## triclinic CaZrGeO$_{5}$ (P$\bar{1}$)
r²SCAN+U, scaled to measurement results
energy of Mn²⁺'s emission from r2SCAN+U: 1.98 eV

## 6H-perovskite Ba$_{3}$MgSb$_{2}$O$_{9}$
DFT-HSE06 results
theoretical least direct gap: 4.93 eV
density: 6.38 g/cm³
energy above competing phases: -43 meV/atom

## (111) tetragonal LiCu$_{15}$Zn$_{8}$Ge$_{8}$S$_{32}$ surface (P$\bar{4}$)
DFT-r2SCAN results
remark: may be polar
surface energy: 0.59 J/m²

## orthorhombic Sn$_{2}$Te$_{3}$O$_{8}$ (Cmcm)
DFT-HSE06 results
theoretical least direct gap: 3.40 eV

## (100) tetragonal Pb$_{18}$ZrTiO$_{22}$ surface (I4)
r²SCAN+rVV10 results
surface energy: 0.65 J/m²

## CeMn2Ge4O12 (P4/nbm)
DFT-r2SCAN results
remark: the magnetic order is undecided
largest atomic moment: 4.05 μB
magnetisation: 0.49 T
size of the spin polarisation at Fermi level: 100 %
lead of parallel spins over the best other order: -1 meV per magnetic atom

## CaGdMg2 (P4/mmm), (110) surface
r²SCAN+rVV10 results
work function: 3.37 eV

## triclinic LiGaMo$_{2}$O$_{8}$ (P$\bar{1}$)
DFT-HSE06 results
theoretical least direct gap: 4.86 eV

## InVO2 (C2/m)
r²SCAN+U results
remark: the magnetic order is undecided
largest atomic moment: 1.51 μB
magnetisation: 0.00 T
size of the spin polarisation at Fermi level: 0.00 %

## cubic ZrW$_{2}$O$_{8}$ (P2$_{1}$3), interstitial Ag atom
r²SCAN, against HSE06's band edges results
defect's donor level, below the conduction-band bottom: 0.70 eV
defect's deepest level, from the nearer band edge: 0.98 eV
defect's acceptor level, above the valence-band top: 4.48 eV

## HgZn16Be15Te32 (I-4m2)
HSEsol results
formation energy: -0.51 eV per atom

## orthorhombic Zr$_{3}$OsO (Cmcm)
DFT-r2SCAN results
magnetic moment: 0.00 μB per atom

## rhombohedral Ho$_{3}$CrO$_{6}$ (R$\bar{3}$)
r²SCAN+U results
density: 8.09 g/cm³
energy above competing phases: 26 meV/atom

## (11$\bar{2}$8) hexagonal YZnGe surface (P6$_{3}$/mmc)
DFT-r2SCAN results
work function: 3.87 eV

## orthorhombic Sc$_{4}$TaN$_{5}$ (Immm)
DFT-r2SCAN results
density: 6.47 g/cm³
energy above competing phases: 37 meV/atom
cohesive energy: 6.83 eV/atom
states at Fermi level: 0.17 per eV per atom

## rhombohedral Ca$_{2}$Rh$_{3}$Sb (R$\bar{3}$m)
DFT-PBEsol results
density: 7.59 g/cm³
energy above competing phases: -10 meV/atom
states at Fermi level: 0.54 per eV per atom